DFT results

With PBEsol, we obtain for rhombohedral LiVF3 [R-3] (-4.5% biaxial strain in (0001), no Poisson relaxation) (remark: doubtful) an energy relative to the unstrained cell of 18.54 meV/atom.
Calculations on trigonal HfZrSe4 [P-3m1] ((0001) in-plane biaxial strain of -1%) with HSE06 yield a calculated smallest direct gap of 1.757 eV.